Computed values

formula & symmetry & method & remark & formation energy referenced to the I4/mcm phases of BaZrO3 and SrZrO3 [meV/atom] \\
\hline
BaSrZr2O6 & I-42m & r2SCAN+D3(BJ)-ATM & doubtful: the cell and its end members may not have kept one structure & 8.510 \\